terlinguaite (Hg2OCl)
functional: PBE
net magnetic moment: 0.00 μB/atom

CsRbCoO3 (space group Ama2)
functional: r²SCAN+U
net magnetic moment: 0.00 μB/atom

cooperite (platinum monosulfide)
functional: r²SCAN
net magnetic moment: 0.00 μB/atom

cubic Tl2TeBr6 (space group Fm-3m, No. 225)
functional: r²SCAN+rVV10
net magnetic moment: 0.00 μB/atom

orthorhombic KSr2YSe4 (space group Cmmm, No. 65)
functional: r²SCAN+rVV10
net magnetic moment: 0.00 μB/atom

tetragonal NaFeS2 (space group P41212, No. 92)
functional: r²SCAN
net magnetic moment: 0.00 μB/atom

Ta2VGeC (space group Cmcm)
functional: r²SCAN
net magnetic moment: 0.00 μB/atom

LiNi3AlO5 (space group Cm)
functional: r²SCAN
net magnetic moment: 0.00 μB/atom